Formula, Case, Theory, Remark, Result
reaction CH3CHC* → CH2CHC* + H* on Si-terminated ZrSi2(021) (axes c < a < b), -, optB88-vdW//rev-vdW-DF2, the same calculation in rev-vdW-DF2 missed its lab check, activation barrier from the adsorbed reactant 1.10 eV
(0001)-oriented 4H-SiC with an otherwise H-saturated surface, "reaction CH3* + H* → CH4(g) (recombinative desorption) at two neighbouring top atoms (Si-CH3 and Si-H), 0.98 nm² surface cell", r2SCAN+rVV10, -, zero-point correction to the activation barrier -0.09 eV; zero-point correction to the reaction energy (to the separated products) -0.04 eV
substitutional iridium on an titanium site in a-TiSi, average over sites, RPBE on r2SCAN geometries, not checked against measurements; a learned potential made the glass, substitution energy (against bulk Ir and bulk Ti) -0.04 eV
wurtzite Al0.75Sc0.25N with Zn on 6.25% of the cation sites and compensating vacancies on 2.08% of the N sites, "stress-free, one quasi-random Al33Sc12Zn3N47 cell, single domain", LDA, not checked against measurements, elastic constant C11 300 GPa; elastic constant C12 145 GPa; elastic constant C13 126 GPa; elastic constant C33 223 GPa; elastic constant C44 89 GPa
AlCl₂F* dissociation to AlClF* + Cl* on the RhAl(110) surface exposing both Al and Rh, -, harmonic transition-state theory on RPBE//rev-vdW-DF2, the saddle has no imaginary mode on a rigid slab, "log10 of the forward rate constant in s⁻¹ (200 °C) 10.7; log10 of the forward rate constant in s⁻¹ (300 °C) 11.1; log10 of the forward rate constant in s⁻¹ (400 °C) 11.4; log10 of the backward rate constant in s⁻¹ (300 °C, per site at unit coverages) 10.2; log10 of the reaction probability per collision from the gas (300 °C) 0.0"
an isolated pair of neutral H and Lu atoms, "lowest electronic state found, the interaction energy over the bare nuclei's repulsion", scalar-relativistic r2SCAN, not checked against measurements, screening function (1.3 Å apart) 0.000203; screening function (1.4 Å apart) -0.00155; screening function (1.5 Å apart) -0.00292
AlOF (amorphous), "reaction Al(C2H5)* + F* + C2H6(g) → Al(C2H5)2* + HF(g) at a top Al atom (originally bonded to 4 F and 2 O), reconstructed surface, 1.39 nm² cell", ωB97M-V//r2SCAN+rVV10, not checked against measurements; a state may be metastable; one site of one small amorphous model, reaction energy of the ligand's uptake 2.96 eV
gaseous c-Si6H12, name: cyclohexasilane, binary-encounter-Bethe (BEB) theory on Hartree-Fock orbitals with an ωB97M-V threshold, -, peak total electron-impact ionization cross section 24.1 Å²
CH3C(CH3)NH adsorbed on Si-terminated TaSi2(10-12), -, rev-vdW-DF2, this method missed its lab check on binding energies, harmonic free energy of adsorption at 10 Pa (200 °C) -0.30 eV; harmonic free energy of adsorption at 10 Pa (300 °C) -0.01 eV; harmonic free energy of adsorption at 10 Pa (400 °C) 0.29 eV
perovskite SrSnO3, "(111) film at 0% biaxial strain, space group Pnma, pseudocubic axes a ≤ b ≤ c", GGA-PBEsol, the same calculation in r2SCAN+rVV10 missed its lab check; r2SCAN+rVV10 missed a lab check of how strain shifts anatase's soft mode, soft-mode frequency along a 119 cm-1; soft-mode frequency along b 150 cm-1; soft-mode frequency along c 150 cm-1; soft-mode share of the ionic permittivity along a 0.12; soft-mode share of the ionic permittivity along b 0.12; soft-mode share of the ionic permittivity along c 0.12
S substituting for Co at the Σ9 (221)[1-10] symmetric tilt grain boundary in fluorite CoSi2, areal solute density 2.36 atoms/nm², r2SCAN + Landauer transport, this method missed its lab check on pure metals' clean boundaries; the solute hardly binds there; the solute's site lies off the boundary plane; the solute changed the boundary's structure; may not be converged, specific resistance added to the clean boundary's 0.9 fΩ m²; specific resistance 2.88 fΩ m²; mean electron reflection probability 70.1 %; Landauer conductance per area 0.2431 ×10¹⁵ S/m²
"thermal atomic layer deposition of Ru on Ru(0001) using [RuCl₂(CO)₃]2, CH₃CH₂I and H₂, pulsed in that order", "doses: 10 Pa for 2 s then 100 Pa for 10 s then 100 Pa for 10 s, with 5 s purges", a mean-field microkinetic model on optB88-vdW//rev-vdW-DF2 (worse than guessing on published processes), "this model missed its lab check; the model has no sink for the precursor's carbon, so any that stays limits growth; no sign that the precursor is stable", highest temperature of the ALD window (scanned from 50 to 400 °C) 325 °C